Calculated properties

We ran PBEsol + Boltzmann transport with a constant mean free path on hexagonal LaI (No. 194) (after r2SCAN structural relaxation) (remark: the same calculation in r2SCAN missed its lab check; the structure isn't fully relaxed; without dispersion, so weakly bound layers or chains may lie too far apart; so anisotropic that a polycrystal's value can lie far from the mean) and found that its ordinary R_H (B ∥ a, B → 0, 295 K) is -2.60 ×10⁻¹⁰ m³/C, its ordinary weak-field Hall coefficient at 295 K with the field along the c axis (negative for electron-like carriers) is -8.85 ×10⁻¹⁰ m³/C and its directionally averaged low-field Hall coefficient R_0 at T = 295 K is -4.68 ×10⁻¹⁰ m³/C. We ran LAK + Boltzmann transport with a constant mean free path on hexagonal YMgGa (No. 189) (after r2SCAN structural relaxation) (remark: the same calculation in r2SCAN missed its lab check; the mean Hall coefficient's sign depends on the scattering that is assumed; so anisotropic that a polycrystal's value can lie far from the mean) and found that its ordinary R_H (B ∥ a, B → 0, 295 K) is -64.3 ×10⁻¹⁰ m³/C, its ordinary weak-field Hall coefficient at 295 K with the field along the c axis (negative for electron-like carriers) is 69.0 ×10⁻¹⁰ m³/C and its directionally averaged low-field Hall coefficient R_0 at T = 295 K is -19.9 ×10⁻¹⁰ m³/C. We ran LAK + Boltzmann transport with a constant relaxation time on cubic Ca3Ni4Ga4 (No. 217) (after r2SCAN structural relaxation) (remark: the same calculation in r2SCAN missed its lab check on Hall coefficients for a constant mean free path) and found that its initial slope dρ_H/dB of the ordinary Hall resistivity at 295 K (negative if electron-like) is -2.76 ×10⁻¹⁰ m³/C. We ran LAK + Boltzmann transport with a constant relaxation time on Zr5Sb3Se (P63/mcm) (r2SCAN structure) (remark: the same calculation in r2SCAN missed its lab check on Hall coefficients for a constant mean free path) and found that its ordinary R_H (B ∥ a, B → 0, 295 K) is -0.587 ×10⁻¹⁰ m³/C, its ordinary weak-field Hall coefficient at 295 K with the field along the c axis (negative for electron-like carriers) is 9.74 ×10⁻¹⁰ m³/C and its directionally averaged low-field Hall coefficient R_0 at T = 295 K is 2.86 ×10⁻¹⁰ m³/C.